DFT results

r2SCAN+rVV10 run on Sc2GeSe (No. 141), neutral v_Se center finished: ΔM_tot per vacancy = 1 μ_B
DFT-r2SCAN run on CoNiPt2 (No. 123), neutral v_Ni center finished: ΔM_tot per vacancy = -0.73 μ_B
DFT-r2SCAN run on CsZn4P3 (P4/mmm), neutral Zn vacancy finished: ΔM_tot per vacancy = 0.00 μ_B
DFT-r2SCAN run on Zr3TaN4 (No. 187), neutral v_N center finished: ΔM_tot per vacancy = 0.00 μ_B
r2SCAN+U run on chromic arsenate (No. 109), neutral v_Cr center finished: ΔM_tot per vacancy = 2.06 μ_B
DFT-r2SCAN run on BaRu2Sb2 (No. 139), neutral v_Ru center finished: ΔM_tot per vacancy = 0.00 μ_B
DFT-r2SCAN run on MgZnSnO4 (Imma), neutral Zn vacancy finished: ΔM_tot per vacancy = 2 μ_B
r2SCAN+rVV10 run on La2CuTe4 (No. 4), neutral v_Cu center finished: ΔM_tot per vacancy = 0.00 μ_B
DFT-r2SCAN run on Y5Mo2O12 (No. 12), neutral v_O center finished: ΔM_tot per vacancy = 0.00 μ_B
DFT-HSE06 run on BaCaCdSe3 (Cmcm), neutral Se vacancy finished: ΔM_tot per vacancy = 0.00 μ_B
DFT-r2SCAN run on Sb2AsSe2 (C2/m), neutral Se vacancy finished: ΔM_tot per vacancy = 0.00 μ_B
DFT-r2SCAN run on CaPtIn2 (No. 63), neutral v_In center finished: ΔM_tot per vacancy = 0.00 μ_B
DFT-r2SCAN run on HfZr4N4 (No. 87), neutral v_N center finished: ΔM_tot per vacancy = 0.00 μ_B
r2SCAN+rVV10 run on LiYS2 (No. 166), neutral v_Y center finished: ΔM_tot per vacancy = 1 μ_B
DFT-r2SCAN run on FeNi2 (No. 71), neutral v_Ni center finished: ΔM_tot per vacancy = -0.42 μ_B
DFT-r2SCAN run on In3AlN4 (Pmn21), neutral Al vacancy (remark: unsure) finished: ΔM_tot per vacancy = 0.00 μ_B